r2SCAN ΔSCF on r2SCAN+rVV10 geometries gives a surface Ta atom (bonded to 10 Ta, and to Mo and 2 Cl of the adsorbate; level with the adsorbate-free surface's top heavy atom; one of 2 alike) beside intact adsorbed MoCl5 on clean Ta(110) (surface concentration Γ = 0.81 nm⁻²) (remark: its lab check passed, but had no case like this; at best metastable, as a reacted form is lower) a core-level Ta 4f7/2 binding energy (from the Fermi level, calibrated to one measured line) of 22.08 eV, a core-level Ta 4f7/2 binding-energy shift (relative to the substrate's own line) of 0.52 eV, an initial-state part of the Ta 4f7/2 shift (relative to the substrate's own line) of 0.49 eV and a final-state (screening) part of the Ta 4f7/2 shift (relative to the substrate's own line) of 0.03 eV. RPBE ΔSCF on r2SCAN+rVV10 geometries gives a surface Ta atom (bonded to H and 5 N; 0.6 Å below the adsorbate-free surface's top heavy atom; one of 3 alike) beside reacted SiH3Cl (split into SiH2 (on N and Ta), H (on Ta) and Cl (on Ta)) on clean, distorted cubic TaN(100) surface (surface concentration Γ = 0.65 nm⁻²) (remark: its lab check passed, but had no case like this; the thin slab distorts; the surface is metastable, as it has a lower form; the slab is probably too thin, so it may be 0.4 eV off; its calibration, in a metal, may not carry over; other products may be lower) a core-level Ta 4f7/2 binding energy (from the Fermi level, calibrated to one measured line) of 23.60 eV.